Q: What does diffusion Monte Carlo on cohesion (with LDA's fixed nodes, against r2SCAN) give for BeB2C2 (Cc, monoclinic)?
A: The cohesive energy correction ΔE_coh from diffusion quantum Monte Carlo is -0.13 eV/atom.

Task: estimate the r2SCAN+rVV10 result for ordered Mg0.25Hg0.75O (C2/m, monoclinic).
Answer: calculated density 9.54 g/cm^3, energy relative to competing phases 97 meV atom⁻¹ and cohesion energy 2.93 eV/atom

Q: What does r2SCAN meta-GGA give for ZrB3 (P-3m1, trigonal)?
A: The ΔE_f is -0.70 eV/atom.

Q: What does r2SCAN+rVV10 give for Hg2Te (Imm2, orthorhombic)?
A: The average volume per atom is 32.7 Å³/atom.

Task: estimate the r2SCAN+rVV10 result for Be2O(CN2) (P-4m2, tetragonal).
Answer: calculated density 2.47 g/cm^3 and cohesion energy 6.00 eV/atom

Q: What does r2SCAN+rVV10 give for WZn3As4 (P-1, triclinic)?
A: The ΔE_f is -0.08 eV/atom.

Task: estimate the r2SCAN meta-GGA result for MgGa2O2 (I41/amd, tetragonal).
Answer: average volume per atom 14.1 Å³/atom

Task: estimate the r2SCAN meta-GGA result for Be3WN4 (Pmn21).
Answer: average volume per atom 8.9 Å³/atom